* a-InGaZnO (In:Ga:Zn = 1:3:6), Zn atom (with a share of the trapped electrons; neighbours O at 1.89 and 1.97 Å; nearest metal Ga at 2.37 Å; 2.52 Å from the defect) at an O vacancy holding one H (charge -1; as H on metal; the missing O was bonded to 2 Ga and 1 Zn; nearest metals Ga at 1.8 Å, Zn at 2.0 Å, Ga at 2.4 Å, Zn at 2.5 Å and Zn at 3.1 Å): r²SCAN (remark: a learned potential made the glass; it may ionize in a larger cell; metals trap two of the electrons, and in HSE06 such forms are almost never as stable as charge +1) gain of s electrons in the atom's sphere (relative to the same atom without the defect) 0.08
* gaseous C7F8, name: octafluorotoluene: r2SCAN-D4//ωB97X-D3(BJ) adiabatic ionization energy 9.45 eV
* gaseous CoI(CO)2, name: dicarbonyliodocobalt: ωB97X-D3(BJ) Hirshfeld charge on the Co atom 0.14 e, Hirshfeld charge on the I atom -0.29 e, Hirshfeld charge on each carbonyl ligand 0.08 e, Hirshfeld spin population on the Co atom 1.94, Hirshfeld spin population on the I atom 0.09, Hirshfeld spin population on each carbonyl ligand -0.01
* hydroxylated α-cristobalite SiO<sub>2</sub>(101) (single silanols, 4.9 OH/nm²), Al atom (in C4H10AlO4; bonded to 2 O, and to 2 O of the surface) of the adsorbed product of the step O-AlMe(OiPr)* + O3 → O-Al(OiPr)(OOOMe)* (earlier: AlMe2(OiPr) monomer binds at O-H and loses Me as CH4), adsorbed at an areal density of 0.61/nm²: r2SCAN+rVV10 (remark: the product may have lower forms) shortest bond length Al-O 1.72 Å, longest bond length Al-O 1.79 Å, shortest bond length Al-O (to the surface) 1.71 Å, longest bond length Al-O (to the surface) 1.88 Å, height above the adsorbate-free surface's top heavy atom 0.8 Å
* 4H-silicon carbide, aluminum–carbon complex (Al<sub>Si</sub>–C<sub>i</sub>), 4H polytype, charge 0, Cs symmetry, atom: the defect's C, with 1 C, 2 Si and 1 Al as neighbours: r²SCAN on-site force constant (stiffest axis, with all other atoms held) 80.0 eV/Å², on-site force constant (middle axis, with all other atoms held) 12.5 eV/Å², on-site force constant (softest axis, with all other atoms held) 8.47 eV/Å²
* the gas-phase dissociative ionization e⁻ + InMeI → InI⁺ + CH3 + 2 e⁻: r2SCAN-D4//ωB97X-D3(BJ) (remark: not checked against measurements) thermochemical threshold energy at 0 K 9.36 eV
* gas-phase dissociative ionization e⁻ + SnH2Me2 → SnH2Me⁺ + CH3 + 2 e⁻: B2GP-PLYP-D3(BJ)//ωB97X-D3(BJ) (remark: not checked against measurements) thermochemical threshold energy at 0 K 9.97 eV
* monoclinic IGZO [P2/m, #10], lithium–tin complex (LiZn–SnIn), ordered cations, ground-state configuration in each charge state: HSE (remark: the pair may not be bound; the supercell may bias an open shell's anisotropy; not checked against measurements) change in formation energy at a hydrostatic volume change of -1.5% (charge +1, Fermi level at the valence band top) -16 meV, change in formation energy at a hydrostatic volume change of +1.5% (charge +1, Fermi level at the valence band top) 6 meV, change in formation energy at +2% biaxial strain in the (001) plane (charge +1, Fermi level at the valence band top) 164 meV, change in formation energy at -1% strain under uniaxial stress along [100] (charge +1, Fermi level at the valence band top) -19 meV, change in formation energy at +1% strain under uniaxial stress along [100] (charge +1, Fermi level at the valence band top) 20 meV
* gaseous pentakis(dimethylamido)tantalum (Ta(NMe2)5), Ta atom (bonded to 5 N), single molecule in vacuum: r2SCAN+rVV10 shortest bond length Ta-N 1.98 Å, longest bond length Ta-N 2.04 Å
* gaseous V(O)Me, name: methyloxovanadium: ωB97M-V//ωB97X-D3(BJ) V 4s share of the extra electron's orbital in the relaxed anion 44 %, V 3d share of the extra electron's orbital in the relaxed anion 29 %, O 2p share of the extra electron's orbital in the relaxed anion 6 %, share of the extra electron's orbital in the relaxed anion that lies outside the free atoms' occupied shells 18 %, root-mean-square radius of the extra electron's orbital in the relaxed anion 2.0 Å
* amorphous Al<sub>2</sub>O<sub>3</sub> surface with an OH density of 7.2 nm⁻², reaction [C3H7O]* + Mo(CO)6 → [C3H7O]Mo(CO)5* + CO at a full inhibitor layer of isopropanol (bound by iPrOH + OH* → C3H7O* + H2O; 3.6 per nm²), 1.11 nm² slab cell, gas phase at 10 Pa: transition-state theory on rev-vdW-DF2//r2SCAN+rVV10 (remark: not checked against measurements; one patch of a glass that a learned potential made; the slab has a lower form; with estimated vibrations) log10 of the net rate per site in s⁻¹, ignoring competing reactions (150 °C) -18.8, log10 of the net rate per site in s⁻¹, ignoring competing reactions (250 °C) -15.2, log10 of the net rate per site in s⁻¹, ignoring competing reactions (350 °C) -12.8
* gaseous C6H6O3P (SMILES [O]P(=O)(O)c1ccccc1): ωB97M-V//ωB97X-D3(BJ) (remark: not checked against measurements) adiabatic electron affinity 4.23 eV
* indium phosphide, gadolinium-for-indium substitution (GdIn), neutral charge state: r²SCAN displacement of Gd from the lattice site 0.01 Å
* H<sub>2</sub>* → 2 H* on acac-precovered Ru(0001) (2.5 acac/nm²), 1.59 nm² cell, acac: acetylacetonate: RPBE//rev-vdW-DF2 activation barrier from the adsorbed reactant 0.02 eV, reverse activation barrier from the separately adsorbed products 0.62 eV, energy of the transition state relative to the gas-phase reactant -0.45 eV
* reaction Mo(PhMe)2(g) + 7 HCHO(g) → Mo(s) + 7 C2H2(g) + 7 CO(g) + 8 H2(g): CCSD(T) with measured sublimation enthalpies reaction enthalpy at 298 K 13.95 eV
* shorted MIM capacitor with a wurtzite Al<sub>0.67</sub>Sc<sub>0.33</sub>N(0001) dielectric and Mo(110) electrodes, 8 cation planes thick, ordered alloy with zigzag chains of the rarer cation, bcc Mo strained to fit the film, abrupt single-domain model, with 2/3 N added for each outermost cation at its top interface, polarized away from the top interface, planes counted from the interface that the polarization points away from: r2SCAN+rVV10 (remark: not checked against measurements; an electrode reconstructed) mean cation Bader charge in cation plane 7 2.22 e, mean cation Bader charge in cation plane 8 2.05 e
* hydrogenated amorphous silicon carbide (a-SiC:H, 42 at.% H, Si<sub>40</sub>C<sub>44</sub>H<sub>60</sub> cell), one HF molecule: transition-state theory on r2SCAN on r2SCAN+rVV10 geometries (remark: not checked against measurements; the glass is a bond-switching model; uncertain by an order of magnitude or more; a real film may be far more permeable) log10 of the permeability in mol/(m s Pa) (dilute gas, 200 °C, median over 5 cells) -24.1, log10 of the permeability in mol/(m s Pa) (dilute gas, 400 °C, median over 5 cells) -21.3
* monoclinic lanthanum nickel boride (La<sub>2</sub>Ni<sub>5</sub>B<sub>4</sub>) [C2/m, #12], r2SCAN-relaxed structure, b < c < a: r2SCAN+SOC product ρλ of resistivity and mean free path (constant mean free path, from the conductivity's mean over directions) 20.5 ×10⁻¹⁶ Ω m²
* reactant-complex minimum on the gas-phase potential energy surface for the protolysis RhCl(CO)<sub>2</sub> + CH<sub>3</sub>CH(CH<sub>3</sub>)OH → Rh(CH<sub>3</sub>CH(CH<sub>3</sub>)O)(CO)<sub>2</sub> + HCl, S = 0: ωB97M-V//ωB97X-D3(BJ) (remark: not checked against measurements) enthalpy at 298 K relative to the separated reactants -125.6 kJ/mol
* clean Si(001)-2×1, with one Sb atom in the nearest like top site that isn't bonded to the site, reaction PH3(g) → PH2* + H* (dissociative adsorption) at the two atoms of one dimer (bare Si and bare Si), 2.36 nm² cell: r2SCAN+rVV10 (remark: not checked against measurements; the adsorbed state is at another site) adsorption energy before reaction (negative if bound) -1.30 eV
* gas-phase dissociative ionization e⁻ + BMeF → BF⁺ + CH3 + 2 e⁻: PBE0-D3(BJ)//ωB97X-D3(BJ) (remark: not checked against measurements) thermochemical threshold energy at 0 K 13.24 eV
* gas-phase reaction [Be(OtBu)2]2 → 2 Be(OtBu)2: a collision-limit estimate on ωB97M-V//PBE0-D3(BJ) (remark: not checked against measurements) log10 of an upper bound on the high-pressure rate constant in s⁻¹ (200 °C) -3.2, log10 of an upper bound on the high-pressure rate constant in s⁻¹ (300 °C) 1.2, log10 of an upper bound on the high-pressure rate constant in s⁻¹ (400 °C) 4.3
* NH<sub>2</sub>/NH-terminated β-Si<sub>3</sub>N<sub>4</sub>(0001) (6.0 NH<sub>2</sub>/nm², 6.0 NH/nm²), etch step (*N)2SiF2 + MeOH(g) → (*N)SiF2(OCH3) + *NH (MeOH breaking the Si-N back bond; once the site has reacted with 1 HF; the site also has a dative bond to *NH2), simulation box with 1.50 nm² in-plane area: r2SCAN+rVV10 (remark: this method missed its lab check on barriers; other bonds change too) reverse barrier 2.41 eV
* hexagonal strontium nickel germanide (SrNi<sub>2</sub>Ge) [P6<sub>3</sub>/mmc, #194]: HSE (remark: not checked against measurements) Fermi surface area summed over both spins 28.5 Å⁻², mean Fermi velocity 8.04 ×10⁵ m/s, density of states at the Fermi level 0.430 states/(eV atom)